bare RuAl(110), Si atom (bonded to 4 F, and to 2 Ru of the surface) of intact adsorbed SiF4, coverage 1.00 per nm² / r²SCAN ΔSCF on r²SCAN+rVV10 geometries (remark: not checked against measurements; partly dissociated, with a bond stretched by over 18%; at best metastable, as a reacted form is lower) / XPS chemical shift of Si 2p3/2 vs. Si bonded to 4 F in SiF4(g) (adsorbate-free surface work function added) -5.25 eV / silicon 2p3/2 chemical shift (initial-state part, relative to silicon bonded to 4 F in SiF4 vapour, after adding the work function of the surface without adsorbates) -1.17 eV / screening contribution to the Si 2p3/2 binding energy shift with respect to Si bound to 4 F in gaseous SiF4, with the work function of the adsorbate-free surface added -4.08 eV
bare hexagonal La2O3(0001), Si atom (in C3H9Si; bonded to 3 C, and to O of the surface) of the adsorbed product of the step SiMe3(NMe2) → SiMe3* + NMe2*, coverage 0.83 per nm² / PBEsol ΔSCF on r²SCAN+rVV10 geometries (remark: not checked against measurements; the product may have lower forms; a little less sure, as it converged slowly) / chemical shift of the silicon 2p3/2 binding energy relative to Si with one N and 3 C neighbours in N,N-dimethyltrimethylsilylamine vapour -0.50 eV
bare (110) face of NiAl, Si atom (bonded to 2 N and 2 C) of intact adsorbed SiMe2(NMe2)2, 1.08 nm⁻² coverage / r²SCAN ΔSCF on r²SCAN+rVV10 geometries (remark: not checked against measurements; the hole is probably overscreened in this small cell) / core-level Si 2p3/2 binding-energy shift (relative to Si bonded to 2 N and 2 C in gaseous SiMe2(NMe2)2, after adding the adsorbate-free surface's work function) 1.14 eV / final-state (screening) part of the Si 2p3/2 shift (relative to Si bonded to 2 N and 2 C in gaseous SiMe2(NMe2)2, after adding the adsorbate-free surface's work function) -1.67 eV
a-Al2O3 with OH coverage of 7.2 nm⁻², Si atom (bonded to 3 Cl and Si) of intact adsorbed Si2Cl6, 0.90 nm⁻² coverage / PBEsol ΔSCF on r²SCAN+rVV10 geometries (remark: not checked against measurements; one small patch, and a learned potential made the glass; the surface is metastable, as it has a lower form; a bond of the surface opens) / chemical shift ΔE_b of the silicon 2p3/2 binding energy relative to silicon bonded to 3 chlorine atoms and to silicon in Si2Cl6 vapour -1.62 eV
amorphous SiO2 with 4.1 OH per nm², Si atom (in F2Si; bonded to 2 F, and to O and Si of the surface) of reacted SiF2 (inserted into a surface Si-O bond), coverage 0.69 per nm² / PBEsol ΔSCF on r²SCAN+rVV10 geometries (remark: not checked against measurements; one small patch, and a learned potential made the glass; the surface is metastable, as it has a lower form; other products may be lower) / Si 2p3/2 CLS relative to Si coordinated to 2 F in an isolated SiF2 molecule -1.86 eV
p(2×2)-O/Ir(111) (0.25 ML, fcc hollow), Si atom (bonded to 4 C) of intact adsorbed SiMe4, 0.98 nm⁻² coverage / RPBE ΔSCF on r²SCAN+rVV10 geometries (remark: not checked against measurements) / core-level Si 2p3/2 binding-energy shift (relative to Si bonded to 4 C in gaseous SiMe4, after adding the adsorbate-free surface's work function) -0.45 eV
a-InGaZnO4 with OH coverage of 6.9 nm⁻², Si atom (in Cl5Si2; bonded to 3 Cl and Si) of reacted Si2Cl6 (split into Cl5Si2 (on O) and Cl (on Ga)), 0.86 nm⁻² coverage / PBEsol ΔSCF on r²SCAN+rVV10 geometries (remark: not checked against measurements; one small patch, and a learned potential made the glass; the surface is metastable, as it has a lower form; other products may be lower) / chemical shift ΔE_b of the silicon 2p3/2 binding energy relative to silicon bonded to 3 chlorine atoms and to silicon in Si2Cl6 vapour -1.40 eV
bare TiN(100), Si atom (bonded to O and 3 C) of intact adsorbed SiMe3(OEt), coverage 0.86 per nm² / PBEsol ΔSCF on r²SCAN+rVV10 geometries (remark: not checked against measurements; the hole is probably overscreened in this small cell) / core-level Si 2p3/2 binding-energy shift (relative to Si bonded to O and 3 C in gaseous SiMe3(OEt), after adding the adsorbate-free surface's work function) -0.69 eV
clean (010) face of orthorhombic NiSi (Pnma, shortest axis b), Si atom (in SiH3; bonded to 3 H, and to 2 Ni and Si of the surface) of reacted SiH4 (split into SiH3 (on Ni and Si) and H (on Si)), 0.89 nm⁻² coverage / PBEsol ΔSCF on r²SCAN+rVV10 geometries (remark: not checked against measurements; the thin slab distorts; the surface is metastable, as it has a lower form; other products may be lower) / XPS chemical shift of Si 2p3/2 vs. Si bonded to 4 H in SiH4(g) (adsorbate-free surface work function added) -2.19 eV
β-Si3N4(0001) with 6.0 NH2 and 6.0 NH per nm², Si atom (bonded to 3 Cl and Si) of intact adsorbed Si2Cl6, coverage 0.67 per nm² / r²SCAN ΔSCF on r²SCAN+rVV10 geometries (remark: not checked against measurements) / chemical shift ΔE_b of the silicon 2p3/2 binding energy relative to silicon bonded to 3 chlorine atoms and to silicon in Si2Cl6 vapour -2.53 eV / Si 2p3/2 chemical shift in the initial-state approximation, referenced to silicon bonded to 3 Cl and one Si in the free Si2Cl6 molecule -1.58 eV / final-state contribution to the Si 2p3/2 core-level shift relative to Si bonded to 3 Cl and Si in gas-phase Si2Cl6 -0.95 eV
pristine copper (111) substrate, Si atom (in C2H6Si; bonded to 2 C, and to 3 Cu of the surface) of the adsorbed product of the step SiMe3* → SiMe2* + Me* (earlier: SiMe3(NMe2) dissociates at its bond to NMe2), 1.14 nm⁻² coverage / r²SCAN ΔSCF on r²SCAN+rVV10 geometries (remark: not checked against measurements; the product may have lower forms) / core-level Si 2p3/2 binding-energy shift (relative to Si bonded to N and 3 C in gaseous SiMe3(NMe2), after adding the adsorbate-free surface's work function) -1.85 eV / initial-state part of the Si 2p3/2 shift (relative to Si bonded to N and 3 C in gaseous SiMe3(NMe2), after adding the adsorbate-free surface's work function) 1.77 eV / final-state (screening) part of the Si 2p3/2 shift (relative to Si bonded to N and 3 C in gaseous SiMe3(NMe2), after adding the adsorbate-free surface's work function) -3.62 eV
amorphous HfO2 with 6.7 OH per nm², Si atom (bonded to 3 C and Cl) of intact adsorbed SiMe3Cl, coverage 0.84 per nm² / HSE06 ΔSCF on r²SCAN+rVV10 geometries (remark: not checked against measurements; one small patch, and a learned potential made the glass) / shift of the silicon 2p3/2 binding energy from that of silicon bonded to 3 C and one Cl in trimethylsilyl chloride vapour -0.68 eV
clean monoclinic ZrO2(-111) surface, Si atom (bonded to 2 N and 2 C) of intact adsorbed SiMe2(NMe2)2, 0.75 nm⁻² coverage / PBEsol ΔSCF on r²SCAN+rVV10 geometries (remark: not checked against measurements) / change in Si 2p3/2 binding energy from that of Si bonded to 2 N and 2 C in bis(dimethylamino)dimethylsilane (BDMADMS) vapour 0.80 eV
bare (10-10) face of GaN, Si atom (in C3H9Si; bonded to 3 C, and to N of the surface) of the adsorbed product of the step SiMe3(NMe2) → SiMe3* + NMe2*, 1.01 nm⁻² coverage / r²SCAN ΔSCF on r²SCAN+rVV10 geometries (remark: not checked against measurements; the product may have lower forms) / chemical shift of the silicon 2p3/2 binding energy relative to Si with one N and 3 C neighbours in N,N-dimethyltrimethylsilylamine vapour -0.37 eV / initial-state part of the Si 2p3/2 shift (relative to Si bonded to N and 3 C in gaseous SiMe3(NMe2)) 1.03 eV / final-state (screening) part of the Si 2p3/2 shift (relative to Si bonded to N and 3 C in gaseous SiMe3(NMe2)) -1.40 eV
pristine ruthenium (0001) substrate, Si atom (in C4H12N2Si; bonded to 2 N, and to 2 Ru of the surface) of reacted SiH2(NMe2)2 (split into C4H13N2Si (on Ru) and H (on Ru)), 0.99 nm⁻² coverage / RPBE ΔSCF on r²SCAN+rVV10 geometries (remark: not checked against measurements; other products may be lower) / core-level Si 2p3/2 binding-energy shift (relative to Si bonded to 2 H and 2 N in gaseous SiH2(NMe2)2, after adding the adsorbate-free surface's work function) -1.29 eV
bare Ge(100) p(2×2) surface with tilted dimers, Si atom (in C3H9Si; bonded to 3 C, and to Ge of the surface) of the adsorbed product of the step SiMe3(NMe2) → SiMe3* + NMe2*, 0.78 nm⁻² coverage / r²SCAN ΔSCF on r²SCAN+rVV10 geometries (remark: not checked against measurements; the product may have lower forms) / chemical shift of the silicon 2p3/2 binding energy relative to Si with one N and 3 C neighbours in N,N-dimethyltrimethylsilylamine vapour -1.13 eV / initial-state part of the Si 2p3/2 shift (relative to Si bonded to N and 3 C in gaseous SiMe3(NMe2)) 1.01 eV / final-state (screening) part of the Si 2p3/2 shift (relative to Si bonded to N and 3 C in gaseous SiMe3(NMe2)) -2.14 eV
pristine molybdenum (110) substrate, Si atom (bonded to 3 H, and to 3 Mo of the surface) of intact adsorbed Si2H6, 0.89 nm⁻² coverage / RPBE ΔSCF on r²SCAN+rVV10 geometries (remark: not checked against measurements; partly dissociated, with a bond stretched by over 18%; at best metastable, as a reacted form is lower) / chemical shift of the silicon 2p3/2 binding energy relative to Si with 3 H and one Si as neighbours in Si2H6 vapour after adding the work function of the surface without adsorbate -2.24 eV
pristine tungsten (110) substrate, Si atom (in Cl2Si; bonded to 2 Cl, and to 4 W of the surface) of reacted Si2Cl6 (split into ClSi (on W), Cl2Si (on W) and 3 × Cl (on W)), 0.88 nm⁻² coverage / PBEsol ΔSCF on r²SCAN+rVV10 geometries (remark: not checked against measurements; other products may be lower) / chemical shift of the silicon 2p3/2 binding energy relative to Si with 3 Cl and one Si as neighbours in Si2Cl6 vapour after adding the work function of the surface without adsorbate -3.88 eV
clean Si-Co-Si trilayer-terminated CoSi2(111), Si atom (bonded to 2 H and 2 N) of intact adsorbed SiH2(NHtBu)2, 0.91 nm⁻² coverage / PBEsol ΔSCF on r²SCAN+rVV10 geometries (remark: not checked against measurements; at best metastable, as a reacted form is lower) / core-level Si 2p3/2 binding-energy shift (relative to Si bonded to 2 H and 2 N in gaseous SiH2(NHtBu)2, after adding the adsorbate-free surface's work function) 0.00 eV
(3NH2 + NH3)/AlN(0001) with one adsorbate on each top-layer Al, Si atom (in Cl5Si2; bonded to 2 Cl and Si, and to N of the surface) of reacted Si2Cl6 (split into Cl5H2NSi2 (with NH2 from the slab, with no bond to the surface) and Cl (on Al)), 1.00 nm⁻² coverage / HSE06 ΔSCF on r²SCAN+rVV10 geometries (remark: not checked against measurements; the slab has an unscreened polarization field; other products may be lower) / chemical shift ΔE_b of the silicon 2p3/2 binding energy relative to silicon bonded to 3 chlorine atoms and to silicon in Si2Cl6 vapour -2.43 eV
pristine cobalt (0001) substrate, Si atom (in H5NSi3; bonded to 2 H and N, and to 3 Co of the surface; one of 2 alike) of reacted trisilylamine (split into H8NSi3 (on Co) and H (on Co)), 1.19 nm⁻² coverage / RPBE ΔSCF on r²SCAN+rVV10 geometries (remark: not checked against measurements; other products may be lower) / vacuum-referenced Si 2p3/2 BE shift (adsorbate-free substrate's work function added) from the gas-phase SiH3(NSi2H6) value for Si with bonds to 3 H and N -2.22 eV
bare Si(100) p(2×2) surface with tilted dimers, Si atom (bonded to 2 H and 2 N, and to Si of the surface) of intact adsorbed SiH2(NMe2)2, 0.85 nm⁻² coverage / HSE06 ΔSCF on r²SCAN+rVV10 geometries (remark: not checked against measurements; partly dissociated, with a bond stretched by over 18%) / core-level Si 2p3/2 binding-energy shift (relative to Si bonded to 2 H and 2 N in gaseous SiH2(NMe2)2) -0.70 eV
bare C54-TiSi2(001), Si atom (bonded to 3 Cl and Si, and to Si of the surface) of intact adsorbed Si2Cl6, coverage 0.64 per nm² / PBEsol ΔSCF on r²SCAN+rVV10 geometries (remark: not checked against measurements; the thin slab distorts; the surface is metastable, as it has a lower form; partly dissociated, with a bond stretched by over 18%; at best metastable, as a reacted form is lower; a bond of the surface opens) / chemical shift of the silicon 2p3/2 binding energy relative to Si with 3 Cl and one Si as neighbours in Si2Cl6 vapour after adding the work function of the surface without adsorbate -3.94 eV